Crystal, Space group, System, Method, Remark, Result
SiCl* → Cl* + Si* on the Si-terminated (101̄2) surface of TaSi₂, -, -, rev-vdW-DF2, this method missed its lab check; DFT didn't follow the whole path, reaction barrier measured from the adsorbed reactant 0.69 eV
bare (001)-oriented monoclinic WO₃ surface, -, "ordered monolayer of the carboxylic acid C7H6O2 (R-COOH → RCOO* + H*, R = phenyl, H* on a surface anion), 3.69 molecules/nm², 2 per cell", optB88-vdW on rev-vdW-DF2 geometries, "this kind of calculation missed its lab check; such changes were mostly too negative; protons moved, so the layer isn't quite the equation's product", "surface-dipole contribution to the work function change on coating (vacuum-level step, no band bending) -2.37 eV"
"polar orthorhombic (Pca2_1) HfO₂, Gd on 6.25% of cation sites, Ti on 3.12% of cation sites, compensating O vacancies on 1.56% of O sites", -, "zero stress, single Hf₂₉Gd₂TiO₆₃ SQS cell, homogeneous polarization switching with polar and spacer layers interchanged", DFT-r2SCAN, not checked against measurements; another path to the same state is lower, switching barrier E_b 61.1 meV per formula unit
a-Ga-Zn-O (cation ratio Ga:Zn = 1:5), -, "Zn atom (bonded to 4 O; 3.24 Å from the defect) at interstitial H (charge -1; as H on metal; nearest metals Zn at 1.6 Å, Zn at 1.7 Å, Zn at 3.2 Å, Zn at 3.2 Å and Zn at 3.2 Å)", DFT-r2SCAN, "not checked against measurements; a learned potential made the glass; usually not the lowest form at this charge; without the cell's charged background, about 0.2 eV higher per unit of positive charge; with the core hole its sign may differ", initial-state Zn 1s binding energy relative to the average for zinc in the defect-free film -0.02 eV; initial-state zinc 1s core-electron binding energy minus that of the same atom without the defect 0.09 eV
amorphous InGaZnO_x (In/Ga/Zn molar ratio 3/1/1), -, "In atom (with a share of the trapped electrons; neighbours O at 2.18, 2.19, 2.25, 2.26 and 2.63 Å; nearest metal In at 2.81 Å; 2.8 Å from the defect) at interstitial H (charge -1; as a hydroxyl; nearest metals In at 2.5 Å, Zn at 2.7 Å, In at 2.7 Å, In at 2.8 Å and In at 3.1 Å)", DFT-r2SCAN, "such values missed their lab check, which had only other elements; a learned potential made the glass; it may ionize in a larger cell; metals trap two of the electrons, and in HSE06 such forms are almost never as stable as charge +1; includes a lasting rearrangement of the glass; the sign means little, as η is near 1", QCC C_Q for In-115 132 MHz; electric-field-gradient (EFG) asymmetry η 0.82
CuAu-ordered Ga₀.₅Al₀.₅As, -, "interstitial Ta atom (Taᵢ), ordered alloy", DFT-r2SCAN, -, Bader charge of the Ta atom in charge state +2 0.92 e; Bader charge of the Ta atom in charge state +1 0.82 e; Bader charge of the Ta atom in charge state 0 0.73 e; Bader charge of the Ta atom in charge state -1 0.43 e
cubic BP, -, interstitial Cu atom (Cuᵢ), DD-RSH-CAM + a hydrogenic model with r2SCAN's band mass, a lower state may be missing; less sure for a partly filled d or f shell; this method missed its lab check, charge-state transition level (+/0) referenced to the VBM 1.90 eV; charge-state transition level (+/0) under the CBM 0.06 eV
MgO, Fm-3m, "Ti on Mg's site, in its lowest form at each charge", DFT-HSE06, not checked against measurements, "elastic dipole P at charge +2, Fermi level at the valence band maximum, with P_ij = P δ_ij (positive for expansion of the host) 3.0 eV"
the reaction CHCN* → CH* + CN* on Si-terminated CoSi2(111), -, -, harmonic transition-state theory on rev-vdW-DF2, this method missed its lab check on barriers, "log10(k_f/s⁻¹) at 200 °C -1.1; log10(k_f/s⁻¹) at 300 °C 1.4; log10(k_f/s⁻¹) at 400 °C 3.1; log10 of the site-normalized backward rate constant in s⁻¹ at unit coverages, 300 °C 8.6"
BuSH adsorbed on bare RuAl(110), -, "coverage 1.00 × 10¹⁴ cm⁻², molecular state", r2SCAN+rVV10, "at best metastable, as a reacted form is lower in r2SCAN+rVV10", net QTAIM charge of the adsorbate -0.10 e; adsorbate-induced work function change -1.16 eV
3C-SiC, No. 216, "C-site vanadium, q = +3, V relaxed off-site to a vacancy–interstitial-like geometry, no electron–phonon scattering, defect density 1e20 cm⁻³, T = 300 K, relaxation time approximation", PBEsol (partly with r2SCAN force constants) + T-matrix and Boltzmann transport, the same calculation in r2SCAN missed its lab check on dopants that give free carriers; the defect's scattering is probably a little low; may not be converged in the phonon mesh, phonon frequency at 50% cumulative lattice thermal conductivity 1.8 THz; mean free path below which phonons carry 50% of the heat 3100 nm
gas-phase reaction Y(iPr-amd)3 + H2O → Y(OH)(iPr-amd)2 + HiPr-amd, -, "iPr-amd: N,N'-diisopropylacetamidinato", transition-state theory on r2SCAN-D4//PBE0-D3(BJ), not checked against measurements; the saddle lies below the separated products; the reactants first form a complex; the barrier from the reactants' complex may be much higher, "log10(k′/s⁻¹), with k′ the pseudo-first-order rate constant at 100 Pa co-reactant and 200 °C 6.3; log10(k′/s⁻¹), with k′ the pseudo-first-order rate constant at 100 Pa co-reactant and 300 °C 6.6; log10(k′/s⁻¹), with k′ the pseudo-first-order rate constant at 100 Pa co-reactant and 400 °C 5.8"
GaN, -, "interstitial Ti atom (Tiᵢ), charge +2, spin 1, about C3v symmetry, nucleus: Ti with 6 N at 2.12 to 2.34 Å and 6 Ga at 2.34 to 2.65 Å, part of the defect and with the most spin", r2SCAN on HSE06 geometries, not checked against measurements, C_Q(⁴⁷Ti) 33.6 MHz
formation of the YClI⁺/Cl⁻ ion pair in electron collisions with free YCl₂I molecules, -, -, PBE0-D3(BJ)//ωB97X-D3(BJ), not checked against measurements, thermochemical threshold at 0 K 8.23 eV
"anatase TiO₂(001) with 4.7 terminal OH nm⁻², after Cl substitution of 0.8 OH nm⁻²", -, "reaction OH(surface) + 1/2 Cl2(g) → Cl(surface) + 1/2 O2(g) + 1/2 H2(g), surface unit cell of 1.28 nm²", HSE06//r2SCAN+rVV10, "not checked against measurements; a rebuilt layer, which a real surface needn't reach", mean reaction energy between zero coverage and this coverage 1.55 eV
2H-MoSe₂, -, Mo-site Hf (HfMo), DD-RSH-CAM, "spin-orbit coupling matters here, and is left out; less sure for a partly filled d or f shell; a lower state may be missing", charge-state transition level (0/-) referenced to the VBM 0.29 eV; charge-state transition level (0/-) under the CBM 1.09 eV
Mo, No. 229, "suspended (111)-oriented film, 0.73 nm in thickness,, thickness: 8 atomic layers, top-side adsorbate: ordered Cl at 5.8 atoms/nm², temperature: 300 K, transport direction: [12̄1]", PBEsol on rescaled r2SCAN geometries, not checked against measurements, width-normalized ballistic conductance at ΔE_F = -0.2 eV 5.73 G₀/nm; width-normalized ballistic conductance at ΔE_F = -0.1 eV 6.05 G₀/nm; width-normalized ballistic conductance at ΔE_F = +0.1 eV 5.09 G₀/nm; width-normalized ballistic conductance at ΔE_F = +0.2 eV 3.20 G₀/nm
C-containing (213̄1) twin boundary (TB) in HCP Ru, -, "interstitial dopant, areal concentration 3.21×10¹⁸ m⁻²", PBEsol + Landauer transport, the same calculation in r2SCAN missed its lab check on pure metals' clean boundaries; may not be converged, additional specific resistance due to the solute -0.051 fΩ m²; area-normalized resistance 0.716 fΩ m²; mean probability of electron backscattering at the interface 51.9 %; G/A (Landauer) 0.7250 ×10¹⁵ S/m²
ordered In₀.₇₅Al₀.₂₅As, No. 215, "In-site Cu (CuIn), ordered alloy", DD-RSH-CAM, a further charge may be stable; this method missed its lab check, highest stable charge state 0.00 e
Br on Se's site in free-standing monolayer 1T-HfSe2, -, -, DFT-HSE06, -, stable charge state at midgap Fermi level 1 e; most positive stable charge state 1 e; lowest stable charge state 0.00 e
dissociation of adsorbed CCCC to adsorbed CCC and C on the Ru/Si termination of CsCl-type RuSi(110), -, -, rev-vdW-DF2, this method missed its lab check; the surface itself rearranges, reaction barrier measured from the adsorbed reactant 1.54 eV
bare (0001) surface of α-Al₂O₃, -, "ordered monolayer of the carboxylic acid C3H6O2 (R-COOH → RCOO* + H*, R = ethyl, H* on a surface anion), 2.56 molecules/nm², 1 per cell", BEEF-vdW on rev-vdW-DF2 geometries, this kind of calculation missed its lab check; such changes were mostly too negative, "surface-dipole contribution to the work function change on coating (vacuum-level step, no band bending) -0.40 eV"
diamond cubic Si, Fd-3m, "S on Si's site next to interstitial O, charge +2, Cs symmetry, local vibrational mode: the 2nd highest of 2, mainly a stretch of Si-O", PBEsol at r2SCAN's lattice, -, "harmonic vibrational frequency (64-site supercell, single k-point) 625 cm^-1"
polar orthorhombic (Pca21) ZrO2 with Sr on 3.12% of the cation sites and compensating vacancies on 1.56% of the O sites, -, "(001) film at -3% biaxial strain, one quasi-random Zr31SrO63 cell, uniform polarization reversal through the tetragonal structure", r2SCAN+rVV10, this method missed its lab check; real films switch at far lower fields, "E_c,int from the path's maximum slope, forward direction 9.2 MV/cm; theoretical intrinsic coercivity from the steepest slope of the polarization-reversal path, backward 7.2 MV/cm"